DFT results

According to rev-vdW-DF2, CH3N(CH)CH3(ads) → CH3N(C)CH3(ads) + H(ads) on the Cu(111) surface has a C-H separation at the saddle point for the dissociating bond of 1.54 Å, a rigid-slab imaginary frequency at the first-order saddle point, given as a positive number of 814 1/cm, a net QTAIM charge on the adsorbate in the transition state of -0.31 e and a change in forward activation energy on including zero-point energy of -0.17 eV. At the r2SCAN ΔSCF level, a vacancy–O defect pair (V_W–O_Se) in 2H-tungsten diselenide (2H polytype, at the measured lattice, charge -2, atom: O with 2 W at 1.95 to 1.97 Å, part of the defect) (remark: such values missed their lab check; the ground state's spin is unsure) shows an O 1s core-level shift with respect to O_Se in the 0 charge state of -1.74 eV, an O 1s initial-state CLS vs. O_Se (q = 0) of -1.55 eV and a final-state screening term in ΔEB(O 1s) relative to O_Se(q = 0) of -0.19 eV. According to a collision-limit estimate on ωB97M-V//PBE0-D3(BJ), the gas-phase reaction Cu(triaz) → Cu + triaz (triaz: 1,3-diisopropyltriazenido) (remark: not checked against measurements) has an upper limit of log10 k∞ (k∞ in s⁻¹) at 200 °C of -12.4, an upper limit of log10 k∞ (k∞ in s⁻¹) at 300 °C of -7.3 and an upper limit of log10 k∞ (k∞ in s⁻¹) at 400 °C of -3.6. According to harmonic transition-state theory on r2SCAN+rVV10//rev-vdW-DF2, the reaction CH3N* → CH3* + N* on Al/Ni-terminated NiAl(110) (remark: the same calculation in rev-vdW-DF2 missed its lab check on barriers) has a log10 kf(200 °C) in s⁻¹ of -6.6, a log10 kf(300 °C) in s⁻¹ of -3.1, a log10 kf(400 °C) in s⁻¹ of -0.6 and a log10 of the reverse rate coefficient in s⁻¹ per surface site at 300 °C, for unit coverages of the reacting species of -0.1. At the HSE06 level, Cr at the C position (Cr_C) in 3C-silicon carbide (space group F-43m) shows a closest chromium–carbon distance, charge state +3 of 2.11 Å, a chromium displacement from the lattice site in the +3 charge state of 1.39 Å, a closest chromium–carbon distance, charge state +2 of 2.02 Å, a chromium displacement from the lattice site in the +2 charge state of 1.51 Å, a closest chromium–carbon distance, charge state +1 of 2.13 Å and a chromium displacement from the lattice site in the +1 charge state of 1.36 Å. At the rev-vdW-DF2 level, substitutional Mo at a site 4.6 Å below the Pt(111) surface shows a vertical position of Mo above the clean surface's outermost atoms of -4.56 Å, a displacement Δr of Mo from its nominal lattice site of 0.02 Å, a nearest-neighbor Mo–Pt distance of 2.72 Å, a q_Bader(Mo) of 1.23 e and a max. host atom displacement of 0.06 Å. According to optB88-vdW//rev-vdW-DF2, the surface reaction CHNH_ads → CH_ads + NH_ads over Ni(111) (remark: the same calculation in rev-vdW-DF2 missed its lab check) has an activation energy (Ea) relative to the adsorbed reactant state of 0.85 eV. At the ωB97M-V/SMD//B3LYP-D4 level, the silicon nitride wet-etch step in which aqueous H3O⁺ breaks the Si-N bond of the model cluster Si(OH)3-NH2 by acid hydrolysis (associative pathway, 4 additional explicit waters, etchant concentration 1 mol/L) (remark: this method missed its lab check; ωB97M-V's Si-N barriers are far below those from measured etch rates) shows a gas-phase electronic term ΔE‡_gas of the Gibbs energy of activation at 25 °C of 45.4 kJ mol⁻¹, a continuum solvation contribution to ΔG‡ at 25 °C of -12.2 kJ mol⁻¹, a ZPE contribution to ΔG‡ at 25 °C of -7.3 kJ mol⁻¹, a thermal enthalpy contribution to the Gibbs free energy of activation at 25 °C of -1.5 kJ mol⁻¹ and a contribution of the entropy of activation to ΔG‡ at 25 °C (−TΔS‡) of 3.8 kJ mol⁻¹. At the r2SCAN+rVV10 level, a free-standing (100) slab of tetragonal (P42/nmc) ZrO2 with 8 cation layers (H2O adsorbed on both surfaces at 2 per 37 Å² each, indexed to lattice parameters 3.6, 3.6 and 5.2 Å) (remark: not checked against measurements) shows a mean cation–O bond length for 3-coordinate O at the surface of 2.11 Å, a ⟨q_Bader⟩ of surface O_3c of -1.31 e, an average bond length d_avg between surface OH and its 1 coordinating cation of 2.10 Å, a mean QTAIM charge of surface OH with 1 nearest-neighbour cation of -0.71 e, a mean cation–OH bond distance for 2-fold coordinated OH at the surface of 2.25 Å and a mean QTAIM charge of surface OH with 2 nearest-neighbour cations of -0.71 e. According to ωB97M-V//PBE0-D3(BJ), the gas-phase reaction Mo(CH2CHCH2)4 → MoH(CH2CHCH2)3 + CH2CCH2 (remark: not checked against measurements) has a ΔH_298K of reaction of 195.1 kJ mol⁻¹. According to optB88-vdW//r2SCAN+rVV10, Mo(C6H6)2 adsorbed on a full inhibitor layer of butanethiol (bound by BuSH → C4H9S* + ½ H2; 5.6 per nm²) on TiN(100) (clean surface) (supercell area of 1.78 nm²) (remark: not checked against measurements; a structure isn't fully relaxed; its electronic state is in doubt; the reference layer relaxed to a lower form) has a molecular adsorption energy (negative if bound) of -0.46 eV. According to PBEsol on r2SCAN+rVV10 geometries, a short-circuited capacitor of tetragonal P4mm BaTiO3(001) with Ni-terminated NiAl(001) electrodes (17-cation-layer film, TiO2 termination, CsCl-structured NiAl strained to the film lattice, abrupt monodomain model) (remark: the same calculation in r2SCAN+rVV10 missed its lab check; carriers spilled into the film in r2SCAN+rVV10, so barriers and fields reflect a pinned band edge, not the interface; includes any change in the interface's bonding) has an n-type Schottky barrier for P away from the electrode relative to P toward it of 0.31 eV. According to HSE06 on r2SCAN geometries, an O atom (bonded to 3 Ga; 2.43 Å from the defect) at an O vacancy holding one H (charge -1; as H on metal; the missing O was bonded to 3 Ga; nearest metals Ga at 1.6 Å, In at 1.8 Å, Ga at 2.1 Å, Ga at 3.1 Å and Ga at 3.4 Å) in amorphous indium-gallium oxide (1:5 In:Ga) (remark: such values missed their lab check; a learned potential made the glass; metals trap two of the electrons, and in HSE06 such forms are almost never as stable as charge +1) has a ¹⁷O quadrupole coupling C_Q (eQV_zz/h) of 6.66 MHz. According to ωB97M-V/SMD//B3LYP-D4, the second intermediate in the aqueous cleavage of the Si-Si bond of SiH3-SiH3 (a cluster model of silicon) by water (helped by ethylenediamine) (3 further explicit waters, etchant at 1 mol/L, associative path; at this point: with the bond broken and a new group on the center) has an IAO partial charge of the central Si of 1.03 e, a leaving Si atom charge (IAO) of -0.29 e and a WBI of the newly formed Si–O bond of 0.77. At the rev-vdW-DF2 level, the carbon-depositing step CCHC* → CHC* + C* on the (111) face of iridium (remark: not checked against measurements) shows a ΔE of reaction with adsorbates at infinite separation of 0.10 eV. At the r2SCAN level, Au at the Sn position (Au_Sn) in rutile stannic oxide (defect charge of +1) shows an Au off-site displacement Δr of 0.00 Å. According to HSE06, interstitial F (F_i) in monoclinic tungstic oxide (space group P21/c) (μi = μi(pure element) for every species) (remark: a lower state may be missing; the guest may have taken a host atom's site; not checked against measurements) has a formation energy ΔEf with the Fermi level at the center of the bandgap of -0.28 eV, a stable charge state q at midgap EF of 3 e and a ΔEf(q = +3) with the Fermi energy at the VBM of -4.94 eV. At the PBE0-D3(BJ) level, the gas-phase reaction Ga(triaz) → Ga + triaz (triaz: 1,3-diisopropyltriazenido) (remark: not checked against measurements) shows a bond dissociation energy at 298 K (as an enthalpy) of 318.4 kJ mol⁻¹ and a reaction entropy at 298 K and 1 bar of 132 J/(mol K). According to r2SCAN ΔSCF on r2SCAN+rVV10 geometries, a C atom (in C6H6N; bonded to H and 2 C; one of 5 alike) of the adsorbed product of the step NH2* + aniline → NHPh* + NH3 on GaN(10-10) fully covered with Ga-NH2 and N-H groups (one NH2 per top Ga, one H per top N) (adsorbed at an areal density of 1.01/nm²) (remark: its lab check passed, but had no case like this; the product may have lower forms) has a C 1s BE (vs. E_vac of the adsorbate-free surface, one-point calibration to experiment) of 288.19 eV. At the harmonic transition-state theory on RPBE//rev-vdW-DF2 level, hydrogen transfer from adsorbed SiH2N(C(CH3)(NCH3))(CH3) to the Si-terminated (111) face of CoSi2 (forming SiHN(C(CH3)(NCH3))(CH3)* + H*) shows a log10 kf(200 °C) in s⁻¹ of 7.9, a log10 kf(300 °C) in s⁻¹ of 8.7, a log10 kf(400 °C) in s⁻¹ of 9.2 and a log10 of the reverse rate coefficient in s⁻¹ per surface site at 300 °C, for unit coverages of the reacting species of 7.8. At the PBEsol (partly with r2SCAN force constants) + T-matrix and Boltzmann transport level, interstitial H (H_i) in cubic gallium(III) phosphide (charge state +1, free-carrier scattering neglected, defect concentration 1 × 10²⁰ cm⁻³, T = 300 K, RTA) (remark: the same calculation in r2SCAN missed its lab check on dopants that give free carriers; the defect's scattering is probably a little low; rough, as an atom is too loosely held to be harmonic) shows a cut-off frequency below which phonon modes account for 50% of the lattice heat conduction of 2.4 THz and a mean free path below which phonons carry 50% of the heat of 110 nm. According to r2SCAN on r2SCAN+rVV10 geometries, a surface Ru atom (bonded to 9 Ru, and to Al of the adsorbate; level with the adsorbate-free surface's top heavy atom) beside the adsorbed product of the step AlMe3 → AlMe2* + Me* on adsorbate-free Ru (0001) facet (adsorbed at an areal density of 0.99/nm²) (remark: the product may have lower forms) has an atoms-in-molecules (AIM) charge on Ru in the ground state of -0.50 e and a Bader atomic charge q(Ru) in the core-hole final state, hole charge counted of -0.71 e. According to r2SCAN, vacancy-trapped phosphorus in cubic metallic rhodium (space group Fm-3m) (vacancy creation plus P insertion from a P2 gas reservoir, P–Rh coordination number 12) (remark: not checked against measurements; it has a very soft mode at the vacancy, so its vibrations are rough) has a dissolution energy including zero-point vibrational energy of -1.30 eV. According to r2SCAN, orthorhombic Pca2_1 Hf0.5Zr0.5O2 with Gd and Si on 6.25% and 3.12% of the cation sites and compensating V_O on 1.56% of the O sites (zero pressure, single Zr15Hf14Gd2SiO63 SQS realization, uniform (no nucleation or domain walls) switching via Pbcm with through-plane O displacement past the cations) (remark: not checked against measurements) has a polarization switching barrier of 147.5 meV per formula unit, an energy difference between the reversed and initial states at fixed dopant positions of 12.4 meV per formula unit and a switched charge density along c divided by two (Ps) of 72.0 μC cm⁻².